trigonal CdCu3S4 [P3m1]; PET-OMat-S (machine-learned potential); V/N 19.5 Å^3/atom
Hf2Zr3Ti2N7 [C2/m], -2% uniaxial strain along [001]; PBEsol; N(E) within ~0.4 eV of EF 0.363 states/eV per atom; strain energy 6.624 meV per atom; σ (uniaxial, tension positive) -9.582 GPa
paraelectric lithium niobate; SCAN (remark: doubtful); hole effective mass (harmonic mean over directions) 0.809 m0
orthorhombic Li5VF8 [Cmmm]; PBE+U; a-axis length 5.768 Å; lattice constant b 8.582 Å; c-axis length 5.933 Å
hexagonal Ba2H3NO6 [P-62m], uniaxially strained by +1% along [0001]; HSE06@PBE; calculated lowest direct bandgap 4.502 eV
CsCl-type CoHf; PBE; net magnetization 0.44 μ_B/atom
zinc-blende HgSe [F-43m], +3% biaxial strain in the (001) plane; PBEsol; lowest optical phonon frequency at Γ (imaginary shown as negative) 113.7 cm^-1
hexagonal B2NP [P-6m2]; rVV10; formation enthalpy 0.10 eV atom⁻¹
ScBa2Cu3O7 [Pmmm], at 8 GPa; PET-OMat-S (machine-learned potential); V/N 12.4 Å^3/atom
ordered PbS0.5Se0.5, 2D form, in-plane uniaxial ε = +2%, ⊥ shortest lattice translation, other dimensions kept constant; PET-OMat-S (machine-learned potential); strain energy 1.747 meV per atom; uniaxial membrane stress (negative in compression) 0.560 N/m
NaAlV3O8 [Cm]; r2SCAN; maximum site-projected spin moment 1.170 Bohr magnetons
tetragonal scandium niobate (ScNbO4) [P-4m2], under 12 GPa pressure; PBEsol; V/N 9.8 Å^3/atom
Rb2AuCuO4 [Amm2]; PBEsol; calculated band-gap energy 0.59 eV
4H-silicon carbide, biaxially strained by -1.5% in the (0001) plane; GW (G0W0 from PBEsol); calculated lowest direct bandgap 4.224 eV [experiment: unstrained SiC (3C, F-43m): smallest direct gap 6.0 eV (298 K)]
2H-ScCuO2 [P63/mmc], -2.4% biaxial strain in the (10-10) plane; PET-OMat-S+D3(BJ) (machine-learned potential); strain energy 15.62 meV per atom; average in-plane stress (tensile positive) -8.515 GPa
Mo2S3Se [P3m1]; rVV10; V/N 19.2 Å^3/atom
TiSiO4 [P63mc], +1% biaxial strain in the (0001) plane; rigid-ion Morse (force field); V/N 20.3 Å^3/atom
orthorhombic CrGa4 [Immm]; LDA (VWN) (remark: not the ground state); N(E) within ~0.2 eV of EF 0.345 states/eV per atom; spin polarization near the Fermi level -35.11 %; maximum site-projected spin moment 1.963 Bohr magnetons
trigonal magnesium germanium nitride (MgGeN2) [P3m1]; PBE; bulk modulus K 128 GPa
tetragonal TaMo [P4/nmm]; PBE; a-axis length 3.218 Å; c-axis length 6.531 Å; theoretical density 13.60 g cm⁻³; ⟨dNN⟩ 2.774 Å
monoclinic ZnCdW2O8 [P2], uniaxially strained by +1.6% along [100]; SevenNet-l3i5 (machine-learned potential); strain energy 1.123 meV per atom; σ (uniaxial, tension positive) 1.821 GPa
rhombohedral SbGaSe2Te [R3m]; PBE+D3(BJ); V/N 25.7 Å^3/atom
hexagonal In2GaTlTe6 [P-6m2], lattice fixed to that of In2GaFeTe6; PBEsol; ⟨dNN⟩ 2.741 Å; average distance from the Tl site to its 5 nearest neighbors 2.745 Å
rhombohedral Co7NiSi8 [R3], biaxially strained by +0.75% in the (0001) plane; PET-OMat-S (machine-learned potential); strain energy 1.435 meV per atom; average in-plane stress (tensile positive) 2.882 GPa